Calculations on rock-salt lead selenide [Fm3̄m] (+3.6% uniaxial strain parallel to [001]) with GGA-PBEsol yield an elastic strain energy of 13.26 meV per atom and a uniaxial stress (tension positive) of 3.887 GPa.
Calculations on intermetallic Ti₂PtAl [I4/mmm] with r²SCAN yield an in-plane ρ_0 × λ (⊥ c) of 5.631 10⁻¹⁶ Ω m² and a ρ × λ parallel to the c axis of 11.82 10⁻¹⁶ Ω m².
With GGA-PBEsol, we obtain for barium gallium tin hydride (BaGaSnH) [P3m1] a G_H of 32.50 GPa, a Hill Young's modulus E_H of 77.60 GPa, an elastic modulus C11 of 109.7 GPa, an elastic modulus C12 of 22.66 GPa and an elastic modulus C13 of 23.07 GPa.
With GGA-PBEsol, we obtain for rhombohedral aluminum carbide [R3̄m] (-1% equibiaxial strain in (0001)) an elastic modulus C33 of 377.4 GPa, an elastic modulus C44 of 104.9 GPa, an elastic strain energy of 3.348 meV per atom, a mean in-plane normal stress in the tension-positive convention of -4.551 GPa, a Poisson's ratio (Voigt–Reuss–Hill average) of 0.229 and a polycrystalline P-wave velocity of 10.48 km s⁻¹.
With GGA-PBEsol, we obtain for thallium yttrium sulfide (TlYS₂) [R3̄m] a lowest optical-branch frequency at the BZ center (negative for an imaginary mode) of 50.80 cm^-1, an average lattice thermal conductivity at 300 K of 2.173 W m-1 K-1, a κ_L (⊥ c, 300 K) of 2.482 W m-1 K-1, a c-axis phonon thermal conductivity κ_ph at T = 300 K of 1.553 W m-1 K-1 and a mean κ_lat of the monoisotopic crystal at T = 300 K of 2.180 W m-1 K-1.
With r²SCAN, we obtain for AlB2-type yttrium diboride [P6/mmm] (-3.6% equibiaxial strain in (0001)) a density of states within about 0.2 eV of the Fermi energy of 0.317 states/eV per atom, a ⟨v_F⟩ of 6.483 10⁵ m/s, a direction-averaged Drude plasma frequency of 5.626 eV, an intraband plasma frequency ω_p (E ∥ ab) of 5.950 eV, a Drude plasma energy ħω_p along the c axis of 4.914 eV and a bulk resistivity × MFP, directional mean of 10.54 10⁻¹⁶ Ω m².
Experiment gives CdSe (P63mc) a band gap of 1.74 eV (hexagonal). With GLLB-SC, we obtain for wurtzite CdSe [P63mc] a computed bandgap energy of 1.5 eV.
Calculations on rock-salt CsCl [Fm-3m] with r²SCAN (remark: doubtful) yield a hole conductivity effective mass (directional harmonic mean) of 2.156 mₑ.
Calculations on Ti₂NbCN₂ [I4/mmm] with PET-MAD-S 1.6 (machine-learned potential) yield a volume of 10 Å³ per atom.
With MACE-MPA-0 (machine-learned potential), we obtain for Sc2BC2 [I4/mmm] a volume of 12 Å³ per atom.
Calculations on intermetallic Y₃AgIr₂ [P3̄m1] with LDA yield a computed bandgap energy of 0.0 eV.
Calculations on rubidium potassium magnesium fluoride (RbKMg₂F₆) [Fm3̄m] with GGA-PBEsol yield a volume of 13 Å³ per atom.